Task: estimate the DFT-LDA result for InGaAl₂O₆ [Cm] ((010) biaxial strain, ε = -1.5%).
Answer: mean electron effective mass 0.31 electron masses

Task: estimate the PBE0 result for Suzuki-type Li₆MgCl₈ [Fm3̄m].
Answer: calculated band gap 8.31 eV

Task: estimate the AM05+U result for CdZnS₂ [P4̄m2].
Answer: mean electronic relative permittivity 5.827 and long-wavelength refractive index (mean over directions) 2.414

Task: estimate the GGA-PBEsol result for Cd₃SSeTe [Cc].
Answer: formation energy -0.50 eV per atom

Task: estimate the GGA-PBEsol result for LaH₂F [P6/mmm].
Answer: bulk modulus 60 GPa

Q: What does GGA-PBE give for chalcopyrite CuAlSe₂?
A: The calculated smallest direct gap is 0.859 eV.
Experiment gives CuAlSe2 (I-42d) a band gap of 2.72 eV (298 K, direct).

Task: estimate the r²SCAN result for FeNi [R3̄m] (remark: doubtful: it includes the strain energy of another functional's geometry).
Answer: formation energy 0.01 eV per atom

Q: What does GGA-PBEsol give for CdZrF₆ [R3̄m]?
A: The lattice constant a is 3.808 Å, the lattice constant c is 18.87 Å, the density is 6.676 g/cm³ and the mean distance to the nearest neighbour is 2.189 Å.